Simulation summary

With r2SCAN, we obtain for ScPt2B2C in I4/mmm a computed band gap E$_{g}$ of 0.00 eV.
With r2SCAN, we obtain for tetragonal LaIrSi$_{3}$ in No. 107 a computed band gap E$_{g}$ of 0.00 eV. Experimentally, it has a band gap of 0 eV (a metal, no gap).